Calculated properties

The recoil ejection of O from the surface of initially bare Cu(111), then modified (added O: 13.7 per nm²) (kick along the outward normal to the O atom, which has 3 O-Cu bonds to the surface and is outermost, 0.66 nm² cell at 0 K) was studied in PBEsol on r2SCAN geometries (remark: the same calculation in r2SCAN missed its lab check on differences between elements' cohesive energies), where its neutral O removal energy at frozen geometry equals 7.10 eV. Within r2SCAN+rVV10 with HSE06 band edges, Zn in an interstitial position (Zn<sub>i</sub>) in BiSbTe<sub>3</sub> (space group #10) (ordered alloy, under the most favorable growth conditions for the defect, Δμ_Zn = -0.85 eV relative to the elemental phase) (remark: an unsure finite-size correction; a lower state may be missing; not checked against measurements) is found to have a formation energy at the VBM for charge state +2 of 0.45 eV, a formation energy at the VBM for charge state 0 of 1.22 eV and a formation energy (E<sub>F</sub> = E<sub>g</sub>/2) of 1.06 eV. F_i in a-In-Zn-O (In:Zn = 1:3) was studied in r2SCAN (remark: a learned potential made the glass; not checked against measurements; a lower hop is often missed; one hop doesn't show how mobile it is), where its σ(E<sub>m</sub>,min) over sites, F single hop, q = -1 equals 0.36 eV. The band of the bend of OH bonded to two Al (the 3rd highest in wavenumber of 3 such; one mode per cell) at the reacting site before the step O-H* + HfBr4 → O-HfBr3* + HBr on hydroxylated α-Al2O3(0001), with 15.3 bridging OH per nm² (1.4 nm² cell) was studied in rev-vdW-DF2 (remark: such values missed their lab check in r2SCAN+rVV10; less sure, as it couples to atoms that were held), where its harmonic wavenumber equals 747 cm^-1. An Y–Si defect pair (Y<sub>Hf</sub>–Si<sub>Hf</sub>) in hafnium(IV) silicate (HfSiO<sub>4</sub>) (space group #141) (charge -2, spin 1/2, about C1 symmetry, nucleus: O with 1 Si at 1.60 Å and 1 Hf at 2.13 Å, 2.48 Å from the atom with the most spin) was studied in HSE06, where its isotropic ¹⁷O hyperfine constant A<sub>iso</sub> equals -76.0 MHz, its anisotropic part b of the ¹⁷O hyperfine interaction (A∥ = a<sub>iso</sub> + 2b) equals -6.37 MHz, its ¹⁷O quadrupolar coupling constant C<sub>Q</sub> equals -2.55 MHz, its asymmetry parameter η equals 0.87, its net spin within the atom's Voronoi cell equals 0.056 electrons and its s-orbital spin population in the atom's PAW sphere equals 0.008 electrons. Within rev-vdW-DF2, an ordered monolayer of the phosphonic acid C8H19O3P (R-PO(OH)2 → RPO3H* + ½ H2, R = octyl) on adsorbate-free Ru(10-10) surface (remark: not checked against measurements; a small difference, which magnifies errors) is found to have a grafting energy per additional molecule between grafting densities of 3.49 and 4.36 nm⁻² (negative = favourable) of -3.3 eV. Within r2SCAN, interstitial O near the interface of HfO<sub>2</sub>/SiO<sub>2</sub> on Si(110) (1.6 Å into the amorphous HfO2 from interface 3, the second interface of SiO2 with HfO2, bonded to 2 Hf + 1 O at charge 0, bonded to 3 Hf at charge -2, Fermi level at the VBM of Si, against O2 molecules) (remark: one site in one model; the defect moves or rebonds away from this site; not checked against measurements) is found to have a ΔH<sub>f</sub> (q = -2) of -0.70 eV. A surface Al atom (bonded to F and 3 N; 1.7 Å below the adsorbate-free surface's top heavy atom) beside intact adsorbed NH3 on (0001) surface of AlN with three fluorine atoms for every four outermost aluminum atoms (surface coverage 1.00 nm⁻²) was studied in r2SCAN on r2SCAN+rVV10 geometries (remark: the slab has an unscreened polarization field; a bond of the surface opens), where its ground-state Bader charge of Al equals 2.43 e and its Bader atomic charge q(Al) in the core-hole final state, hole charge counted equals 2.77 e. Within r2SCAN+rVV10, the reaction Ge-Se + HCl → Ge-Cl + H-Se of one molecule with one Ge-Se bond in a-GeSe<sub>2</sub> (before the reactant molecule is introduced, at a 2.38 Å bond chosen as representative, target Ge bound to 4 Se, leaving-group Se shared by 2 Ge with a bridging angle of 80°) (remark: a learned potential made the glass) is found to have a QTAIM charge of the attacked Ge center of 1.00 e and a QTAIM charge of the leaving Se atom of -0.50 e. Within r2SCAN on r2SCAN+rVV10 geometries, a free-standing (001) film of 6 cation layers cut from polar orthorhombic (Pca21) Hf0.5Zr0.5O2 (polar axis c, Hf and Zr in alternate planes, 1×2 cell, with 2 × (OH⁻ added on the positive face and H⁺ added on the negative face), doped with 2 In for Hf and 1 O vacancy per 53 Å² cell, dopants in the outermost cation layer at the polarization's positive face) (remark: not checked against measurements; includes a lasting rearrangement of the host; sensitive to the arrangement of H) is found to have a change in the vacuum level difference across the slab relative to the undoped slab (positively polarised face minus negatively polarised face) of 0.69 eV. the gas-phase dissociation P(SiMe3)Cl2 → P(SiMe3)Cl + Cl was studied in r2SCAN-D4//ωB97X-D3(BJ) (remark: not checked against measurements), where its D_0 equals 3.34 eV. Within PBE0-D3(BJ)/SMD//B3LYP-D4, the Ti-O bond-breaking reaction in aqueous etching of Ti silicate by the F⁻ ion (cluster model TiF<sub>3</sub>-OSi(OH)<sub>3</sub>) (1 M etchant, 3 more waters treated explicitly, bond from the metal to the incoming group forms first) (remark: this method missed its lab check; includes the metal's uptake of water; the metal may hold too few waters; forms with a further bridge, which can be much lower, were left out) is found to have a Gibbs energy change ΔG for forming the prereaction complex from the separated reactants at 25 °C of -48.6 kJ/mol, a G<sub>rel</sub> of the 1st TS (Ti–F formation with 2-fold H transfer, 25 °C, separated reactants as reference) of -10.5 kJ/mol, a relative Gibbs energy ΔG of the intermediate (bond uncleaved, incoming non-water group bound to the metal, 25 °C, separated reactants as zero) of -46.8 kJ/mol and a product-complex free energy at 25 °C, referenced to the free reactants of -51.0 kJ/mol. Within DD-r2SCAN, a H–Nb defect pair (H<sub>i</sub>–Nb<sub>Hf</sub>) in monoclinic hafnium(IV) oxide (spin magnetic moments of 0 and 1 μB in charge states 0 and -1, respectively) is found to have a trap level E<sub>t</sub> − E<sub>v</sub> (0/−1) of 4.64 eV and a trap depth E<sub>c</sub> − E<sub>t</sub> (0/−1) of 1.94 eV. Within HSE06-D3(BJ)//r2SCAN+rVV10 with a ωB97M-V cluster correction, the etch step (*O)3SiF + HCl(g) + NH3(g) → (*O)2SiClF + *OH + NH3(g) (HCl breaking the Si-O back bond, with NH3 as the proton's relay) on amorphous SiO<sub>2</sub> with a surface OH density of 4.1 nm⁻² (Si center, neighbors before reaction F (1.58 Å), O (1.60 Å), O (1.61 Å) and O (1.63 Å), scission of the 1.63 Å bond, 1.45 nm² cell) (remark: not checked against measurements; one patch of a glass that a learned potential made; one site of one small amorphous model; the reference surface relaxed to a lower form; the surface is metastable, as it has a lower form) is found to have a ΔE (separated reactants → separated products) of -0.66 eV, a ΔE (separated reactants → adsorbed products) of -1.55 eV and an energy required to desorb the volatile reaction product of 0.88 eV. Within r2SCAN, B on Mg's site next to B on Mg's site in MgO (space group Fm-3m) (charge -1, C2v symmetry, local vibrational mode: the 4th highest of 5, shared by the defect's B and B) (remark: its lab check passed, but had no case like this) is found to have a harmonic frequency shift Δω of the defect with a ¹⁰B–¹⁰B pair relative to ¹¹B–¹¹B of 26.4 cm^-1. The V_Ta–C complex in tantalum diboride (TaB<sub>2</sub>) (space group #191) (C coordinated to 3 B, host B in off-lattice positions) was studied in r2SCAN (remark: not checked against measurements; the real crystal is probably full of vacancies, unlike this ideal one), where its interstitial C–vacancy binding energy without zero-point correction (positive = attractive) equals 0.96 eV and its interstitial C–vacancy binding energy including zero-point energy (positive = attractive) equals 0.97 eV.